Calculated properties

[r2SCAN meta-GGA] Hf3 In2 (space group #166), at 1 GPa: D(E) averaged from about 0.2 eV below to about 0.2 eV above EF = 0.875 states/eV per atom
[DFT (PBEsol)] Al1 As1 In1 Sb1 (space group #11): D(E) averaged from about 0.2 eV below to about 0.2 eV above EF = 0.365 states/eV per atom
[HSE12s] Bi1 Nb2 S6 (space group #12), -1% biaxial strain in the (001) plane: D(E) averaged from about 0.2 eV below to about 0.2 eV above EF = 0.104 states/eV per atom
[DFT (PBEsol)] Ag1 Ca2 Ga4 Pd3 (space group #115): D(E) averaged from about 0.2 eV below to about 0.2 eV above EF = 0.495 states/eV per atom